Q: What does r²SCAN+rVV10 give for a neutral nickel monovacancy (V_Ni) (site 2 of 3) in PdNi3Se6 (space group R3) (30-site supercell, all Δμ = 0 relative to the elemental phases)?
A: The ΔE_f is 1.45 eV.

Q: What does DFT (r2SCAN) give for neutral strontium on the titanium site (Sr_Ti) in Sr2TiPd3As4 (space group P-4m2) (40-site supercell, all Δμ = 0 relative to the elemental phases)?
A: The ΔE_f is 0.14 eV.

Task: estimate the hybrid DFT (HSE06) result for a neutral H interstitial in NaCaYF6 (space group P3) (27-atom cell, from the pure elements) (remark: doubtful: it includes the strain energy of another functional's geometry).
Answer: ΔE_f 2.95 eV

Q: What does DFT (r2SCAN) give for neutral copper on the tin site (Cu_Sn) in CuInSn (space group P4/nmm) (24-site supercell, all Δμ = 0 relative to the elemental phases)?
A: The ΔE_f is 0.43 eV.

Task: estimate the DFT (r2SCAN) result for a neutral iridium monovacancy (V_Ir) in IrPtCuAl (space group F-43m) (32-site supercell, all Δμ = 0 relative to the elemental phases).
Answer: ΔE_f 0.55 eV

Q: What does vdW-DF3-opt1 give for a neutral Se-on-S antisite in HgZn2SSe2 (space group I-4m2) (30-atom cell, from the pure elements) (remark: doubtful: it includes the strain energy of another functional's geometry)?
A: The ΔE_f is 0.35 eV.

Task: estimate the hybrid DFT (HSE06) result for neutral lanthanum on the copper site (La_Cu) in La3Cu (space group Imm2) (La-rich limit, 36-atom supercell) (remark: doubtful: it includes the strain energy of another functional's geometry).
Answer: ΔE_f 1.22 eV

Q: What does DFT (LDA) give for the neutral hydrogen interstitial (H_i) in HfPdSi (space group Pnma) (24-site supercell, all Δμ = 0 relative to the elemental phases) (remark: doubtful: it includes the strain energy of another functional's geometry)?
A: The ΔE_f is -0.08 eV.

Q: What does DFT (r2SCAN) give for neutral copper on the tellurium site (Cu_Te) in CaLaCuSe2Te (space group Cmcm) (36-site supercell, all Δμ = 0 relative to the elemental phases)?
A: The ΔE_f is 4.22 eV.

Q: What does BEEF-vdW give for a neutral arsenic monovacancy (V_As) (site 2 of 4) in In6NPAs4 (space group C2) (36-site supercell, all Δμ = 0 relative to the elemental phases) (remark: doubtful: it includes the strain energy of another functional's geometry)?
A: The ΔE_f is 1.62 eV.

Q: What does MACE-MPA-0 (machine-learned potential) give for a neutral native platinum interstitial (Pt_i) in LaPtAlO6 (space group P312) (27-site supercell, all Δμ = 0 relative to the elemental phases)?
A: The ΔE_f is -2.48 eV.

Task: estimate the hybrid DFT (HSE06) result for a neutral fluorine monovacancy (V_F) in Rb2ReFCl5 (space group I4mm) (36-site supercell, all Δμ = 0 relative to the elemental phases) (remark: doubtful: it includes the strain energy of another functional's geometry).
Answer: ΔE_f 4.35 eV

Q: What does WC give for a neutral S-on-Pt antisite in PtS2 (space group Fd-3m) (24-atom cell, S-rich) (remark: doubtful: it includes the strain energy of another functional's geometry)?
A: The ΔE_f is 1.11 eV.

Task: estimate the DFT (PBEsol) result for a neutral Se interstitial in V4AlSe8 (space group F-43m) (26-atom cell, from the pure elements).
Answer: ΔE_f 1.83 eV

Task: estimate the DFT (r2SCAN) result for a neutral silver monovacancy (V_Ag) (next to 6 Ag and 6 Pd) in Pd2Ag5 (space group P-1) (Ag-rich limit, 28-atom supercell).
Answer: ΔE_f 1.27 eV

Task: estimate the DFT (PBEsol) result for a neutral Br vacancy in K3OBr (space group P4/mbm) (30-atom cell, from the pure elements).
Answer: ΔE_f 4.08 eV

Q: What does vdW-DF3-opt1 give for the neutral carbon interstitial (C_i) in CaRhAl11 (space group P-1) (26-site supercell, all Δμ = 0 relative to the elemental phases) (remark: doubtful: it includes the strain energy of another functional's geometry)?
A: The ΔE_f is 0.18 eV.

Task: estimate the DFT (r2SCAN) result for a neutral As vacancy (site 2 of 3) in GaAl5As3Sb3 (space group Pm) (24-atom cell, from the pure elements).
Answer: ΔE_f 4.18 eV

Q: What does hybrid DFT (HSE06) give for neutral arsenic on the antimony site (As_Sb) in Al6As5Sb (space group Pmm2) (48-site supercell, all Δμ = 0 relative to the elemental phases) (remark: doubtful: it includes the strain energy of another functional's geometry)?
A: The ΔE_f is -0.82 eV.

Q: What does PBEsol+D3(BJ) give for neutral arsenic on the boron site (As_B) (site 2 of 4) in Ga2B4As3Sb3 (space group P3m1) (36-site supercell, all Δμ = 0 relative to the elemental phases) (remark: doubtful: it includes the strain energy of another functional's geometry)?
A: The ΔE_f is 1.85 eV.

Q: What does MACE-MPA-0 (machine-learned potential) give for a neutral calcium monovacancy (V_Ca) (next to 4 Ca and 12 Pd) in Ca3MgPd8 (space group P1) (36-site supercell, all Δμ = 0 relative to the elemental phases)?
A: The ΔE_f is 2.55 eV.

Q: What does revTPSS give for a neutral H interstitial in YbPd2Si2 (space group I4/mmm) (25-atom cell, from the pure elements) (remark: doubtful: it includes the strain energy of another functional's geometry)?
A: The ΔE_f is 0.39 eV.

Task: estimate the optB88-vdW result for a neutral Pt vacancy in ScTi2PtN (space group I4/mcm) (30-atom cell, from the pure elements) (remark: doubtful: it includes the strain energy of another functional's geometry).
Answer: ΔE_f 4.34 eV

Q: What does r²SCAN+SOC give for neutral vanadium on the molybdenum site (next to 1 V and 7 W) in VW5Mo6 (space group Immm) (24-site supercell, all Δμ = 0 relative to the elemental phases) (remark: doubtful: it includes the strain energy of another functional's geometry)?
A: The ΔE_f is -0.26 eV.

Task: estimate the r²SCAN+SOC result for neutral gold on the indium site (Au_In) (site 1 of 2) in Zr4AuIn3 (space group P4/mmm) (32-site supercell, all Δμ = 0 relative to the elemental phases).
Answer: ΔE_f -0.14 eV

Task: estimate the PET-OMat-S+D3(BJ) (machine-learned potential) result for neutral selenium on the sulfur site (Se_S) (site 3 of 3) in In5GaSe3S3 (space group P1) (36-site supercell, all Δμ = 0 relative to the elemental phases).
Answer: ΔE_f 0.17 eV

Task: estimate the hybrid DFT (HSE06) result for a neutral Y vacancy (site 2 of 3) in Y2Se3 (space group C2/m) (30-atom cell, Se-rich) (remark: doubtful: it includes the strain energy of another functional's geometry).
Answer: ΔE_f 4.20 eV

Task: estimate the hybrid DFT (HSE06) result for a neutral Rh-on-Ga antisite (12-fold site) in Rh2Ga5 (space group P-1) (28-atom cell, Ga-rich) (remark: doubtful: it includes the strain energy of another functional's geometry).
Answer: ΔE_f 2.45 eV

Q: What does PET-OMat-S (machine-learned potential) give for a neutral Y vacancy (6-fold site) in Y8GeAs3Te3 (space group R-3m) (30-atom cell, from the pure elements)?
A: The ΔE_f is 2.71 eV.

Task: estimate the MACE-MPA-0 (machine-learned potential) result for a neutral Ag vacancy in K4Ag2SbBi (space group Amm2) (32-atom cell, from the pure elements).
Answer: ΔE_f 0.81 eV

Q: What does PET-MAD-S 1.6 (machine-learned potential) give for a neutral Ru vacancy in ThCr2Si2-type BaRu2As2 (space group I4/mmm) (25-atom cell, from the pure elements)?
A: The ΔE_f is 1.05 eV.

Q: What does hybrid DFT (HSE06) give for a neutral tellurium monovacancy (v_Te) (site 5 of 7) in WV3SeTe7 (space group Cm) (36-site supercell, all Δμ = 0 relative to the elemental phases) (remark: doubtful: it includes the strain energy of another functional's geometry)?
A: The ΔE_f is -0.21 eV.